{"compound": "t-ZrO₂ (P42/nmc) with 3.12% N on the anion sites and 1.56% compensating O vacancies (per O site)", "system": "clamped to the polar phase's (111) plane at +2% biaxial strain, in its own lowest orientation, Zr32O61N2 cell", "method": "PBEsol", "remark": "the same calculation in r2SCAN+rVV10 missed its lab check; the tetragonal cell is distorted, and is tetragonal only on average", "energy relative to the polar orthorhombic Pca2_1 film [meV per formula unit]": 2.8}
{"compound": "H_i in low-density a-InGaZnO₄ (ρ = 5.53 g/cm³)", "system": "168-atom sample no. 3, Fermi level at the conduction band minimum, against ½H2", "method": "DD-PBE0", "remark": "a learned potential made the glass; not checked against measurements", "formation energy at the most stable site in charge state +1 [eV]": -0.62}
{"compound": "β-Si₃N₄", "system": "Rhᵢ, charge 0, spin 1/2, about C1 symmetry, nucleus: Si with 4 N at 1.73 to 1.75 Å, 2.72 Å from the atom with the most spin", "method": "DD-PBE0 on HSE06 geometries", "remark": "the isotropic part lacks core polarization", "²⁹Si a_iso [MHz]": 2.07, "axial component b of the ²⁹Si hyperfine tensor (A∥ = a + 2b) [MHz]": -0.46}
{"compound": "cubic Y₂O₃", "system": "Hf_Y, on the Y site with 6 O neighbours at a mean 2.28 Å, net spin 1 μB at charge 0 and 0 μB at charge -1, in a metastable form at charge 0", "method": "r²SCAN", "remark": "from an extrapolated curve; such barriers missed their lab check, and real ones can be far lower", "electron capture barrier from Marcus theory (initial charge state 0) [eV]": 0.22}